Q: What does r2SCAN give for interstitial F diffusion in NiSi [Pnma, no. 62] (on the way F takes a site of Si and pushes that atom out, at the highest saddle for diffusion in three dimensions, F next to 2 Si and 2 Ni)?
A: The shortest F-Si interatomic distance is 1.76 angstrom, the shortest F-Ni interatomic distance is 2.13 angstrom, the shortest distance from F to any Si site of the undistorted host lattice is 1.59 angstrom and the site-to-site distance d for the F jump is 2.19 angstrom.

Q: What does r2SCAN give for a F_{i} center in TaSi2 [P6222, no. 180] (lowest-energy site, F coordinated by 1 Si and 2 Ta)?
A: The shortest F-Si interatomic distance is 1.72 angstrom, the shortest F-Ta interatomic distance is 2.12 angstrom and the shortest distance from F to any Si site of the undistorted host lattice is 1.13 angstrom.